HfO2(-111) (monoclinic, clean surface), surface Hf atom (bonded to 6 O, and to N of the adsorbate; 1.3 Å below the adsorbate-free surface's top heavy atom) beside reacted trisilylamine (split into SiH3 (on O) and H6NSi2 (on Hf)), 0.76 nm⁻² coverage; r2SCAN ΔSCF on r2SCAN+rVV10 geometries (remark: its lab check passed, but had no case like this; other products may be lower; less sure for a transition metal in a compound); Hf 4f7/2 binding energy shift relative to the substrate peak: -0.24 eV; initial-state contribution to the substrate-referenced hafnium 4f7/2 binding-energy shift: -0.26 eV; relaxation contribution to the Hf 4f7/2 chemical shift with respect to the substrate peak: 0.02 eV
β-trisilicon tetranitride (P6_3/m), Mn substituting for Si, charge -1, spin 2, about Cs symmetry, nucleus: N with 2 Si at 1.69 Å and 1 Mn at 1.89 Å, 1.89 Å from the atom with the most spin; PBEsol on HSE06 geometries; ¹⁴N Fermi contact hyperfine constant: -0.61 MHz; nitrogen-14 anisotropic hyperfine parameter (A∥ − a)/2: 1.02 MHz; ¹⁴N nuclear quadrupole coupling constant: -1.58 MHz; net spin within the atom's Voronoi cell: 0.091 electrons
zinc-blende GaAs (F-43m), Ta on Ga's site, with the pure elements as reservoirs; r2SCAN with HSE06 band edges (remark: not checked against measurements); formation energy ΔEf with the Fermi level at the center of the bandgap: 2.29 eV; defect charge state q (EF at midgap): 0.00 e
Si(OSiH3)(OH)2-OSiH3 + NH4⁺/F⁻ (aqueous Si–O cleavage, SiO2 cluster model), 3 more waters included explicitly, 1 mol dm⁻³ etchant with its components already associated, proceeds associatively; B3LYP-D4/C-PCM (remark: this method missed its lab check); ΔG at 25 °C from the lower to the upper of the two points defining the ωB97M-V barrier: 75.5 kJ/mol
cubic strontium titanium trioxide, Fe substituting for Sr; r2SCAN with HSE06 band edges (remark: this method missed its lab check on levels); zero-phonon transition energy for electron capture by the q = +2 defect: 2.11 eV; relaxation energy for electron capture in charge state +2: 1.11 eV; mean phonon energy ħω for electron capture at q = +2: 71 meV; HR factor S, lower limit (e⁻ capture, charge state +2): 15.6; classical barrier for electron capture by multiphonon emission at a center of charge +2: 0.22 eV; emission FWHM at 300 K for electron capture in charge state +2: 0.70 eV
gaseous tetraethyltin (SnEt4), Sn atom (bonded to 4 C), free molecule; r2SCAN ΔSCF on r2SCAN+rVV10 geometries (remark: its calibration, in a metal, may not carry over); Sn 3d5/2 binding energy (referenced to the vacuum level, calibrated to one measured line): 490.81 eV
an isolated pair of neutral Nb and Mo atoms, lowest electronic state found, positive if the Mo end is positive; scalar-relativistic r2SCAN; dipole moment at a separation of 1.3 Å: -0.75 D; dipole moment at a separation of 1.4 Å: -0.62 D; dipole moment at a separation of 1.5 Å: -0.49 D; dipole moment at a separation of 1.6 Å: -0.39 D; dipole moment at a separation of 1.8 Å: -0.23 D; dipole moment at a separation of 2 Å: -0.27 D
gaseous BaI, name: barium monoiodide; r2SCAN-D4//ωB97X-D3(BJ) (remark: not checked against measurements; probably a little low, as the bonds to iodine come out too short); vertical detachment energy of the anion: 0.85 eV
gaseous IrI(CO)3, name: tricarbonyliodoiridium; ωB97M-V//ωB97X-D3(BJ); spin multiplicity of the ground state: 1
the reaction CH2CH* + O* → C2H2* + OH* on Mo(111); rev-vdW-DF2; TS C···H distance (bond cleavage): 1.47 Å; dTS(H-O), forming bond: 1.27 Å; ν_imag of the transition state (magnitude, slab frozen): 1525 cm⁻¹; net Bader charge of the adsorbate at the transition state: -1.73 e; ΔE_ZPE‡ for the forward reaction: -0.15 eV
an N dangling bond (backed by two Ga and one Al) near the interface of Si3N4 on the polar faces of Al0.25Ga0.75N, 0.8 Å into the Al0.25Ga0.75N from interface 2, the N face, (000-1), of Al0.25Ga0.75N against Si3N4, total charge 0, reaction: N• + H2 → N-H + H; HSE06 hybrid DFT (remark: one path at one site in one model; the released atom ends up bonded, not free; more than one step, with one saddle converged; not checked against measurements); Ea (forward): 0.35 eV; reverse energy barrier: 0.90 eV
thermal ALD of RuAl on Al-terminated RuAl(100) from Ru(EtCp)2, then Al(C2H5)3, doses: 10 Pa for 2 s then 100 Pa for 10 s, with 5 s purges; a mean-field microkinetic model on optB88-vdW//rev-vdW-DF2 (worse than guessing on published processes) (remark: this model missed its lab check; depends on steps whose barriers are unknown; the model has no sink for the precursor's carbon, so any that stays limits growth; the cycles deposit an excess of the co-reactant's metal; the co-reactant alone keeps depositing its own metal); net Al atom uptake per ALD cycle at 200 °C: 69 atoms/nm²; net Ru atom uptake per ALD cycle at 200 °C: 0.00 atoms/nm²; net Al atom uptake per ALD cycle at 300 °C: 9800 atoms/nm²; net Ru atom uptake per ALD cycle at 300 °C: 0.00 atoms/nm²; net Al atom uptake per ALD cycle at 400 °C: 340000 atoms/nm²; net Ru atom uptake per ALD cycle at 400 °C: 0.011 atoms/nm²
amorphous SiO2 surface with an OH density of 4.1 nm⁻², reaction O-H* + Ru(EtCp)2 → O-Ru(EtCp)* + EtCpH (Ru(EtCp)2 = bis(ethylcyclopentadienyl)ruthenium) at a full inhibitor layer of dichlorodimethylsilane (bound by SiMe2Cl2 + H* → SiC2H6Cl* + HCl; 2.8 per nm²), supercell area of 1.45 nm²; rev-vdW-DF2//r2SCAN+rVV10 (remark: not checked against measurements; one patch of a glass that a learned potential made; the slab has a lower form); TS energy relative to separated reactants: 1.69 eV; transition-state energy relative to the adsorbed state: 2.25 eV; reaction energy to the adsorbed products, relative to the separated reactants: 1.39 eV; reaction energy from the separated reactants to the separated products: 2.14 eV
wurtzite ZnO(0001) capacitor with short-circuited Ir(111) electrodes, single-domain film of 8 cation layers, abrupt interfaces, fcc-Ir coherently strained to the film; HSE06 band edges on the r2SCAN+rVV10 line-up (remark: this method missed its lab check; carriers spilled into the film in r2SCAN+rVV10, so barriers and fields reflect a pinned band edge, not the interface); electron barrier Φe at the interface with negative bound polarization charge: -0.02 eV; electron injection barrier at the electrode to which the polarization points: 0.91 eV; EF − EV at the interface that the polarisation points away from: 2.57 eV; EF − EV at the interface that the polarisation points towards: 1.63 eV
hydrogenated amorphous carbon (a-C:H) with 36% H (modelled as C96H54), one CH4 molecule, at one cell's bottleneck, centred 1.65 Å from the nearest atom of the undisturbed glass, closest contact H to H 1.74 Å; r2SCAN+rVV10 (remark: the glass is a bond-switching model); length of the diffusive jump over the energy barrier: 5.7 Å; max net atomic shift over the hop (glass atoms only): 0.4 Å; migration energy Em for that individual jump from its shallower side, computed with coarser settings: 1.70 eV; diffusion barrier of that individual hop from its more stable site, with coarser settings: 2.57 eV
unsupported (100) nanosheet comprising 6 cationic layers of m-Hf0.5Zr0.5O2 (P21/c), cations ordered in alternating Hf and Zr planes, 1 HCl per surface, in-plane cell area 27 Å²; r2SCAN+rVV10 (remark: not checked against measurements; sensitive to the arrangement of H); mean length of the bonds from μ_2-OH to cations on the lower-vacuum-level face: 2.09 Å; mean QTAIM charge of OH bonded to 2 cations at the surface with the lower vacuum energy level: -0.65 e
protonolysis reaction MoO2Br2(g) + HI(g) → MoO2BrI(g) + HBr(g); ωB97M-V//ωB97X-D3(BJ) (remark: this method missed its lab check on activation energies); 298 K activation enthalpy for the singlet channel measured from the separated-reactant asymptote: 61.7 kJ/mol
Si(100)-(2×1), with one OH and one H on each dimer, and every OH on the same side of the row, C atom (bonded to 2 H, C and Ga; one of 3 alike) of intact adsorbed GaEt3, coverage 0.85 per nm²; r2SCAN+rVV10; d_min(C–H): 1.09 Å; longest C–H bond: 1.10 Å; length of the C–C bond: 1.53 Å; carbon–gallium bond length: 1.99 Å; height above the topmost non-hydrogen atom of the adsorbate-free surface: 1.1 Å
interstitial hydrogen near the interface between amorphous ZrO2 and the underlying amorphous Al2O3, within amorphous ZrO2, 5.8 Å off interface 2, attached to 1 O in charge state q = +1, to 2 Zr in charge state q = -1; HSE06 hybrid DFT (remark: one site in one model; a metastable level; the H stays a proton, with its electrons on the stack's own atoms; this method missed its lab check); (0/-1) charge transition level above the a-ZrO2 VBM: 3.41 eV; thermodynamic transition level (0/-1), energy below the conduction band minimum of amorphous ZrO2: 1.66 eV; (0/-1) charge transition level above the a-Al2O3 VBM: 3.03 eV; thermodynamic transition level (0/-1), energy below the conduction band minimum of amorphous Al2O3: 2.40 eV
gas-phase dissociative ionization e⁻ + InH(OEt) → In(OEt)⁺ + H + 2 e⁻; B2GP-PLYP-D3(BJ)//ωB97X-D3(BJ) (remark: not checked against measurements); thermochemical onset at 0 K: 9.02 eV
Mo2N (I41/amd), Si migration by the vacancy mechanism, on Mo's site, paired with a vacancy of Mo; optB86b-vdW on r2SCAN geometries (remark: not checked against measurements; the host's order may not be its lowest; the perfect host can distort, which makes this less sure; activation energies built on it missed their lab check); 3D migration barrier: 2.31 eV; highest saddle-point energy for solute jumps, relative to the most stable solute–vacancy pair: 2.31 eV
Mo(110) substrate with a pseudomorphic Co coating; RPBE (remark: the same calculation in r2SCAN+rVV10 missed its lab check on wetting); per-atom energy of deposited monolayer 1 relative to the unstrained bulk metal (negative if the film wets the substrate): 0.02 eV; ΔEf (ML 2) per atom vs. unstrained bulk metal: 0.24 eV; ΔEf (ML 3) per atom vs. unstrained bulk metal: 0.27 eV; change in surface energy on adding the first monolayer, relative to the bulk metal: 0.05 J m⁻²; monolayer binding energy per adatom, relative to atoms in vacuum, for the first ML (> 0 if bound): 4.33 eV
cleavage of the Si-H bond in Si(OH)2F-H by aqueous F⁻, microsolvated by 3 extra waters, 1 mol/L etchant, associative route; DLPNO-CCSD(T)/CBS//B3LYP-D4 plus ωB97M-V/SMD solvation (remark: this method missed its lab check; the change with temperature is unreliable); decadic logarithm of the Eyring–Polanyi rate per bond in s⁻¹ at 80 °C with etchant at 1 mol dm⁻³: -0.9
the gas-phase reaction Ru(Me-amd)2(CO)2 → Ru(Me-amd)2(CO) + CO, Me-amd: N,N'-dimethylacetamidinate; r2SCAN-D4//PBE0-D3(BJ) (remark: the same calculation in ωB97M-V missed its lab check); heat of reaction, ΔH, at 298 K: 203.1 kJ/mol
isolated neutral Mn–Br atom pair, lowest state identified, atoms colliding head-on, vs. initial relative kinetic energy; scalar-relativistic ωB97M-V (remark: not checked against measurements); distance of closest approach at 1 eV: 1.769 Å; distance of closest approach at 3 eV: 1.683 Å; distance of closest approach at 10 eV: 1.511 Å; distance of closest approach at 30 eV: 1.293 Å; distance of closest approach at 100 eV: 1.026 Å; distance of closest approach at 300 eV: 0.796 Å
breaking of the Ga-N bond in a cluster model of GaN, Ga(OH)2(H2O)-NHGa(OH)2(H2O), on reaction with NH3 in the aqueous phase, 3 added explicit waters, c(etchant) = 1 mol/L, via initial addition of the new group to the metal; r2SCAN-D4/SMD//B3LYP-D4 (remark: this method missed its lab check; the metal has fewer neighbors than in many solids, so may react far more easily than its film; the metal may hold too few waters; ωB97M-V's barriers on metals are below measured ones; forms with a further bridge, which can be much lower, were left out); Gibbs free energy barrier at 25 °C (largest rise from the reactants or any preceding minimum): 56.2 kJ/mol; decadic logarithm of the Eyring–Polanyi rate per bond in s⁻¹ at 25 °C with etchant at 1 mol dm⁻³: 2.9
gaseous WHCl5, name: pentachlorohydridotungsten; ωB97M-V//ωB97X-D3(BJ) (remark: not checked against measurements); VIE: 10.65 eV; ionization energy (adiabatic, cation rearranged): 7.33 eV; vertical electron affinity (VEA): 3.50 eV; EA_adiab: 3.98 eV
gas-phase reaction GaH3(NH2Me) → GaH3 + MeNH2; a collision-limit estimate on r2SCAN-D4//PBE0-D3(BJ) (remark: not checked against measurements); common logarithm of an upper bound on the high-pressure-limit rate constant in s⁻¹ at 200 °C: 5.7; common logarithm of an upper bound on the high-pressure-limit rate constant in s⁻¹ at 300 °C: 7.6; common logarithm of an upper bound on the high-pressure-limit rate constant in s⁻¹ at 400 °C: 9.0
Si(OSiH3)3-H + HCl(aq) (Si–H cleavage, Si native oxide cluster model), 3 additional explicit water molecules, 1 M preassociated etchant, direct pathway without adduct formation; ωB97M-V/SMD//B3LYP-D4 (remark: this method missed its lab check); relative electronic energy of the pre-reactive complex (separated reactants set to zero): -33.6 kJ/mol; electronic energy of the transition state relative to the separated reactants (Si-Cl forms, Si-H breaks and 2 H transfers): 76.6 kJ/mol; electronic energy ΔE of the product complex referenced to the free reactants: -50.1 kJ/mol
missing oxygen atom in amorphous In-Ga-Zn oxide with In, Ga and Zn in the atomic ratio 1:4:1, averaged over samples, EF at the CBM, relative to ½O2; r2SCAN meta-GGA (remark: a learned potential made the glass; not checked against measurements); ΔEf(min) + ΔEm(long-range) for charge state +2: 4.03 eV
cubic Y2O3 (Ia-3), N on O's site, with the pure elements as reservoirs; r2SCAN with HSE06 band edges (remark: not checked against measurements); formation energy ΔEf with the Fermi level at the center of the bandgap: 5.33 eV; defect charge state q (EF at midgap): -1 e
gas-phase reaction [NbCl5]2 → 2 NbCl5; a collision-limit estimate on CCSD(T)//PBE0-D3(BJ) (remark: not checked against measurements); common logarithm of an upper bound on the high-pressure-limit rate constant in s⁻¹ at 200 °C: 12.1